Calculated properties

## bare hexagonal La<sub>2</sub>O<sub>3</sub>(0001) surface, C atom (in C2H6N; bonded to 3 H and N, and to La of the surface; C-N 1.45 Å, C-surface La 3.11 Å) of the adsorbed product of the step Hf(NMe2)4 → Hf(NMe2)3* + NMe2*, adsorption density 0.83 nm⁻²
PBEsol ΔSCF on r2SCAN+rVV10 geometries results
remark: not checked against measurements; the product may have lower forms; a little less sure, as it converged slowly
C 1s binding energy shift relative to C bonded to 3 H and one N in gas-phase TDMAH: -0.76 eV

## CoSi<sub>2</sub> (space group Fm-3m), Sn impurity, rich limits from the elemental reference phases or the onset of spontaneous vacancy formation, neglecting secondary compound phases
PBEsol on r2SCAN geometries results
remark: not checked against measurements
equilibrium interstitial diffusion activation energy Q in the Co-rich limit, measured from its lowest-energy site: 4.70 eV
equilibrium interstitial diffusion activation energy Q in the Si-rich limit, measured from its lowest-energy site: 3.83 eV

## isolated slab with 6 metal-atom layers built from bulk P21/c ZrO<sub>2</sub> in the (100) orientation, biaxially strained by -3%, no adsorbates
r2SCAN+rVV10 results
remark: not checked against measurements
average cation Bader charge in cation layer 1 from the surface (averaged over both surfaces): 2.59 e
average cation Bader charge in cation layer 2 from the surface (averaged over both surfaces): 2.66 e
average cation Bader charge in cation layer 3 from the surface (averaged over both surfaces): 2.67 e

## O vacancy–NH complex near the amorphous SiO<sub>2</sub>/amorphous InGaZnO<sub>4</sub> interface (model 2), at a depth of 1.3 Å in amorphous InGaZnO<sub>4</sub> from interface 2
HISS results
remark: one site in one model; a lower structure may be missing; includes a wider rearrangement of the stack; an unsure charge correction; not checked against measurements
passivation energy E<sub>pass</sub> with N<sub>2</sub> and H<sub>2</sub> molecules as atom reservoirs, negative for exothermic, at mid-gap E<sub>F</sub> of amorphous InGaZnO<sub>4</sub>: 1.49 eV
ΔE<sub>rxn</sub> for passivation from NH<sub>3</sub> releasing H<sub>2</sub> (exothermic negative), at mid-gap E<sub>F</sub> of amorphous InGaZnO<sub>4</sub>: 2.72 eV

## the aqueous oxidation of the Si-Si bond of Si(OSiH3)(SiH3)2-SiH3 (a cluster model of silicon under its native oxide) by peracetic acid, 3 further explicit waters, etchant at 1 mol/L, multistep oxidation
B3LYP-D4/C-PCM results
remark: this method missed its lab check
rise in G at 25 °C evaluated between the same two points as the ωB97M-V barrier: 88.7 kJ mol⁻¹

## Ir (space group Fm-3m), strained along the (110) plane normal, no lateral cell relaxation
RPBE results
true stress σ at a tensile strain of 1.2%: 7.14 GPa
true stress σ at a tensile strain of 3%: 16.2 GPa
true stress σ at a tensile strain of 6%: 27.5 GPa
true stress σ at a tensile strain of 9%: 34.8 GPa

## intermediate in the aqueous cleavage of the Si-F bond of Si(OH)3-F by OH⁻, 3 further explicit waters, etchant at 1 mol/L, associative path; at this point: adduct
ωB97M-V/SMD//B3LYP-D4 results
Si-F Wiberg bond order (bond to the leaving group): 0.46
intrinsic atomic orbital (IAO) charge on the Si center: 1.91 e
IAO-derived partial atomic charge on the F being displaced: -0.67 e

## surface reaction OH(ads) → H(ads) + O(ads) on Al-terminated Al<sub>3</sub>Ti(110)
rev-vdW-DF2 results
remark: not checked against measurements
surface reaction energy ΔE, each adsorbate in its own cell: -0.72 eV

## gas-phase dissociative electron attachment e⁻ + SiEt2Cl2 → SiEtCl2 + C2H5⁻
ωB97M-V//ωB97X-D3(BJ) results
remark: not checked against measurements
thermodynamic threshold (T = 0 K): 4.12 eV

## β-Si<sub>3</sub>N<sub>4</sub>(0001) functionalized with NH<sub>2</sub> at 6.0/nm² and NH at 6.0/nm², band of the N-H stretch of hydrogen-bonded NH bonded to two Si (one mode per cell) at the reacting site after the step N-H* + SiMe3(NMe2) → N-SiMe2(NMe2)* + CH4, cell area 1.5 nm²
PBEsol results
remark: not checked against measurements; the product may have lower forms
infrared intensity per cell for polarization perpendicular to the surface: 66 km/mol

## aqueous oxidation of the Ge-H bond of GeH(GeH3)2-H (a cluster model of germanium) by H2O2 with F⁻, one-step oxidation mechanism, with 3 additional explicit waters, etchant as a preformed complex at 1 M
ωB97M-V/C-PCM//B3LYP-D4 results
remark: this method missed its lab check
Gibbs free energy of the reactant complex relative to the separated reactants at 25 °C: 34.2 kJ mol⁻¹
G<sub>rel</sub> of the product complex (25 °C, reference: infinitely separated reactants): -320.0 kJ mol⁻¹

## bare Cu(111), 1,3-dimethylimidazol-2-ylidene adsorbed, 0.88 nm² cell
rev-vdW-DF2//r2SCAN+rVV10 results
remark: this method missed its lab check on desorption
molecular adsorption energy (negative if bound): -1.48 eV

## gas-phase reaction BMe2(OEt) → BHMe2 + MeCHO
transition-state theory on PBE0-D3(BJ) results
remark: not checked against measurements
log10(k∞/s⁻¹) at 200 °C: -11.1
log10(k∞/s⁻¹) at 300 °C: -6.8
log10(k∞/s⁻¹) at 400 °C: -3.7

## c-Si, defect pair of an oxygen interstitial defect and gold on a lattice site (O<sub>i</sub>–Au<sub>Si</sub>), charge -1, Cs symmetry, local vibrational mode: the 2nd highest of 2, mostly of atoms other than the defect's O
PBEsol at r2SCAN's lattice results
vibrational wavenumber in the harmonic approximation using a cell with 64 sites and a single k point: 580 1/cm

## Na–Ca pair (neutral atoms, isolated), state: lowest found, energy reference: free atoms
scalar-relativistic r2SCAN results
remark: not checked against measurements
E<sub>int</sub> at R = 0.4 Å: 1037.4 eV
E<sub>int</sub> at R = 0.45 Å: 762.1 eV
E<sub>int</sub> at R = 0.5 Å: 558.0 eV
E<sub>int</sub> at R = 0.6 Å: 315.0 eV
E<sub>int</sub> at R = 0.7 Å: 192.3 eV
E<sub>int</sub> at R = 0.8 Å: 126.2 eV

## Pca2₁ Hf<sub>0.5</sub>Zr<sub>0.5</sub>O<sub>2</sub>, (111) growth plane, +1% biaxial strain, disorder represented by a single quasi-random Hf<sub>16</sub>Zr<sub>16</sub>O<sub>64</sub> supercell
r2SCAN+rVV10 results
mass per unit volume: 8.176 g cm⁻³
effective IR-active phonon frequency: 300 1/cm

## aqueous [Cu(C4H5NO4)(H2O)]⁻, distorted T-shaped, singlet, ligand bound by 1 amine N and 1 carboxyl O; ligand, in any protonation state: iminodiacetate
ωB97M-V/SMD//B3LYP-D4 with no outer waters results
intrinsic atomic orbital partial charge on copper: 0.72 e
intrinsic atomic orbital charge on the iminodiacetate ligand: -1.73 e
net charge on the water ligand from IAO population analysis: 0.00 e
IAO charge on the most positive H: 0.426 e

## Fe–Hg pair (neutral atoms, isolated), state: lowest found, ratio: interaction energy / unscreened nuclear repulsion energy
scalar-relativistic r2SCAN results
remark: not checked against measurements
screening function Φ(R = 2.4 Å): -6.38e-06
screening function Φ(R = 2.6 Å): -2.07e-05

## the aqueous cleavage of the Ge-Si bond of GeH(SiH3)F-SiH3 (a cluster model of SiGe) by HF2⁻, 3 further explicit waters, etchant at 1 mol/L, associative path
ωB97M-V/SMD//B3LYP-D4 results
remark: this method missed its lab check; no saddle was found, so a constrained structure stands in for it
Gibbs energy of the Ge–Si cleavage transition state (TS2) at 25 °C measured from the reactants at infinite separation: 142.9 kJ mol⁻¹

## distorted, bare (100) slab of cubic TaN, surface Ta atom (bonded to 5 N, and to Cl of the adsorbate; 0.5 Å below the adsorbate-free surface's top heavy atom) beside reacted SiMe3Cl (split into C3H9Si (on Ta) and Cl (on Ta)), adsorption density 0.65 nm⁻²
PBEsol ΔSCF on r2SCAN+rVV10 geometries results
remark: its lab check passed, but had no case like this; the thin slab distorts; the surface is metastable, as it has a lower form; the slab is probably too thin, so it may be 0.4 eV off; other products may be lower
ΔBE(Ta 4f7/2) vs. the substrate peak: -0.04 eV

## gas-phase dissociation SiMeCl2⁺ → SiCl2⁺ + CH3
ωB97M-V//ωB97X-D3(BJ) results
remark: not checked against measurements
dissociation energy at 0 K: 4.40 eV

## Si–O bond cleavage in the zirconium silicate cluster model Si(OH)<sub>3</sub>–OZr(OH)<sub>3</sub> by F⁻ in aqueous solution, extra explicit waters: 3, etchant: 1 M, mechanism: associative
ωB97M-V/SMD//B3LYP-D4 results
remark: this method missed its lab check; the metal has fewer neighbors than in many solids, so may react far more easily than its film; the metal may hold too few waters; forms with a further bridge, which can be much lower, were left out
Gibbs free energy barrier at 25 °C (largest rise from the reactants or any preceding minimum): 68.0 kJ mol⁻¹
log10 of the pseudo-first-order Eyring rate constant per bond in s⁻¹ at 25 °C and 1 mol/L etchant: 0.9

## non-crystalline Al<sub>2</sub>O<sub>3</sub> with 7.2 surface OH groups per square nanometer, reaction Mo(CO)6 → Mo(CO)5* + CO at a full inhibitor layer of 1,2,4-triazole (bound by triazole + OH* → C2H2N3* + H2O; 2.7 per nm²), 1.11 nm² surface unit cell, gas-phase pressure of 10 Pa
transition-state theory on rev-vdW-DF2//r2SCAN+rVV10 results
remark: not checked against measurements; one patch of a glass that a learned potential made; the slab has a lower form; with estimated vibrations
log10 of the net rate per site in s⁻¹ at 150 °C, ignoring competing reactions: -12.0
log10 of the net rate per site in s⁻¹ at 250 °C, ignoring competing reactions: -9.8
log10 of the net rate per site in s⁻¹ at 350 °C, ignoring competing reactions: -8.3

## t-Hf<sub>0.5</sub>Zr<sub>0.5</sub>O<sub>2</sub> (P42/nmc) with 3.12% N on the anion sites and 1.56% compensating O vacancies (per O site), film constrained in plane to the (001) net of the polar phase, biaxially strained by 0%, own lowest-energy orientation, alloy modeled by one Hf<sub>16</sub>Zr<sub>16</sub>O<sub>61</sub>N<sub>2</sub> SQS
r2SCAN+rVV10 results
remark: not checked against measurements; the tetragonal cell is distorted, and is tetragonal only on average
direction-averaged optical permittivity: 4.99

## HCl/AlN(0001) with OH and H<sub>2</sub>O on the top-layer Al atoms in a 3:1 ratio, coverage 1.00 per nm², reacted: split into Cl (unbound) and H (on O), 1 Cl-H bond opened
r2SCAN+rVV10 results
remark: not checked against measurements; the slab has an unscreened polarization field; the surface is metastable, as it has a lower form; other products may be lower
reaction energy for chemisorption from the gas, with reaction at the surface (negative = exothermic): -0.96 eV

## surface step H<sub>2</sub>* + O* → OH* + H* on an Ru(0001) slab carrying 11.8 preadsorbed O atoms per nm², surface cell area 1.02 nm²
harmonic transition-state theory on RPBE//rev-vdW-DF2 results
log10 of the backward rate constant in site⁻¹ s⁻¹ at 300 °C and unit coverages: -0.7

## reaction Co(acac)3(g) + 2 Si2Cl6(g) + 3/2 H2(g) → CoSi(s) + 3 SiCl4(g) + 6 C2H4(g) + 3 CO2(g), acac: acetylacetonate
r2SCAN+rVV10//rev-vdW-DF2 results
remark: this method missed its lab check, putting depositions too far uphill
reaction energy from total electronic energies: 3.65 eV
thermodynamic driving force as ΔG of reaction at 200 °C, each gas at 1 bar: -2.27 eV
thermodynamic driving force as ΔG of reaction at 300 °C, each gas at 1 bar: -3.42 eV
thermodynamic driving force as ΔG of reaction at 400 °C, each gas at 1 bar: -4.55 eV

## cleavage of adsorbed NO into coadsorbed N and O on an Mo(110) surface with a preexisting O coverage of 10.7 nm⁻², surface cell area 1.12 nm²
RPBE//rev-vdW-DF2 results
remark: the layer rearranges into a higher form than its reference, and a lower one may exist; the layer has a lower arrangement that the search missed; the barrier may be too high, as the path starts above the reactants' lowest state; no saddle was found on the path
E<sub>a</sub> along the proposed path (from the adsorbed reactant): 0.44 eV
maximum energy along the proposed path relative to the separately adsorbed products: 3.41 eV

## monoclinic (P21/c) Hf0.5Zr0.5O2 with Gd on 6.25% of the cation sites and compensating vacancies on 1.56% of the O sites, clamped to the polar phase's (001) plane at -1% biaxial strain, in its own lowest orientation, one quasi-random Hf15Zr15Gd2O63 cell
r2SCAN+rVV10 results
effective coordination number around O: 3.4
mean O bond length: 2.126 Å

## non-crystalline InGaZnO<sub>4</sub> carrying 6.9 OH per nm² of surface, Cl atom (in ClHSi; bonded to Si; accepting an H bond from O) of the adsorbed product of the step O-H* + O-SiHCl2* → (O)2SiHCl* + HCl (earlier: SiHCl3 binds at O-H and loses Cl as HCl), adsorption density 0.86 nm⁻²
r2SCAN+rVV10 results
remark: one small patch, and a learned potential made the glass; the surface is metastable, as it has a lower form; the product may have lower forms
d(Cl–Si): 2.12 Å
H···A hydrogen-bond length (accepted from O): 2.46 Å
height h above the top non-H atom of the adsorbate-free slab: -0.4 Å

## bare Co(0001), C atom (bonded to 3 H and O) of intact adsorbed MeOH, coverage 1.19 per nm²
PBEsol ΔSCF on r2SCAN+rVV10 geometries results
remark: not checked against measurements
core-level C 1s binding-energy shift (relative to C bonded to 3 H and O in gaseous MeOH, after adding the adsorbate-free surface's work function): -1.18 eV

## thermal ALD of Rh on Rh(211) from [RhCl(PF3)2]2, then O3, doses: 10 Pa for 2 s then 100 Pa for 10 s, with 5 s purges
a mean-field microkinetic model on RPBE//rev-vdW-DF2 (worse than guessing on published processes) results
remark: this model missed its lab check; every site acts as a step edge in the model; saturation is unsure, as dense layers rebuild the surface; etching; that may be false, as this functional puts deposition too far uphill; the outcome rests on a by-product's vapour pressure, which is very unsure; etching may be this functional's error
net Rh GPC at 400 °C: -1.3 atoms/nm²